## tungsten(VI) sulfide (WS3) (space group P21/c, #14)
DFT (r2SCAN) results
conduction-band effective mass: 0.43 m_e

## ordered Ga0.6Al0.4P0.8Sb0.2 (space group Cm, #8)
DFT (r2SCAN) results
conduction-band effective mass: 0.37 m_e

## Pb3Ti2SnO9 (space group Cm), -1.5% uniaxial strain along [001]
revTPSS results
conduction-band effective mass: 1.32 m_e

## ordered NaTaSe1.5S0.5 (space group P3m1, #156), +2% equibiaxial strain in (0001)
DFT (r2SCAN) results
remark: doubtful
conduction-band effective mass: 0.58 m_e

## PdS6Br2 (space group P-1)
rev-vdW-DF2 results
conduction-band effective mass: 1.08 m_e

## C16H48Ge4Tl2P2 (space group P-1, #2)
SOGGA results
conduction-band effective mass: 0.56 m_e

## ordered Mg2Hf0.5Ti0.5O4 (space group P-1, #2)
DFT (r2SCAN) results
remark: doubtful
conduction-band effective mass: 3.21 m_e

## As3N5 (space group C2/c), at 20 GPa
vdW-DF3-opt1 results
conduction-band effective mass: 0.31 m_e